Compound & Symmetry & System & Theory & Remark & Result \\
\hline
triclinic BaSi₇P₁₀ & P1, No. 1 & interstitial barium (Baᵢ), in the growth that favours it most & r²SCAN with HSE06 band edges & further charges may be stable & formation energy (charge +2, Fermi level at VBM) 2.31 eV; formation energy (charge +1, Fermi level at VBM) 3.57 eV; formation energy (charge 0, Fermi level at VBM) 4.93 eV \\
orthorhombic BaAgScS₃ & Pnma, No. 62 & barium-site lanthanum (La_Ba), in the growth that favours it most & r²SCAN with HSE06 band edges & - & formation energy (charge +1, Fermi level at VBM) 0.19 eV; formation energy (charge 0, Fermi level at VBM) 2.03 eV \\